Computed values

Formula  Case  Theory  Remark  0 K thermochemical threshold energy [eV]
BCl₂⁻ production from B₂Cl₄ by gas-phase dissociative attachment (neutral fragment BCl₂)  parent molecule: diboron tetrachloride  CCSD(T)//ωB97X-D3(BJ)  not checked against measurements  2.88
gas-phase negative ion formation via e⁻ + SnF₃Cl → SnF₂Cl + F⁻  -  PBE0-D3(BJ)//ωB97X-D3(BJ)  not checked against measurements  1.18
gas-phase ion-pair formation e⁻ + Mo(NtBu)2Me → Mo(NtBu)Me⁻ + NtBu⁺ (rearranged) + e⁻  -  r2SCAN-D4//ωB97X-D3(BJ)  not checked against measurements  10.04
gas-phase electron-impact dissociative ionization IrOCl₄ + e⁻ → O⁺ + IrCl₄ + 2e⁻  -  r2SCAN-D4//ωB97X-D3(BJ)  not checked against measurements  17.00
reaction InOF(g) + e⁻ → InF⁺(g) + O⁻(g) + e⁻  -  B2GP-PLYP-D3(BJ)//ωB97X-D3(BJ)  not checked against measurements  10.67
gas-phase dissociative ionization e⁻ + Mo(MeCp)(NO) → Mo(MeCp) + NO⁺ + 2 e⁻  -  r2SCAN-D4//ωB97X-D3(BJ)  not checked against measurements; a ground state's spin is unsure  13.43
gas-phase negative ion formation via e⁻ + TiFCl → TiF + Cl⁻  -  B2GP-PLYP-D3(BJ)//ωB97X-D3(BJ)  not checked against measurements  1.49
gas-phase dissociative electron attachment e⁻ + Si(OMe)3(O2CH) → Si(OMe)3 + O2CH⁻  -  PBE0-D3(BJ)//ωB97X-D3(BJ)  not checked against measurements  1.87
ionizing electron–GaH(PH₃) collision producing GaH + PH₃⁺ + 2e in the gas phase  -  PBE0-D3(BJ)//ωB97X-D3(BJ)  not checked against measurements  10.03
gas-phase dissociative ionization e⁻ + MnCp(OH) → MnCp⁺ + OH + 2 e⁻  -  PBE0-D3(BJ)//ωB97X-D3(BJ)  not checked against measurements  10.75
the gas-phase dissociative electron attachment e⁻ + AlMeCl2 → AlCl2 + CH3⁻  -  ωB97M-V//ωB97X-D3(BJ)  not checked against measurements  3.61
the gas-phase dissociative ionization e⁻ + MgEtCl → MgCl + C2H5⁺ + 2 e⁻  -  ωB97M-V//ωB97X-D3(BJ)  not checked against measurements  10.48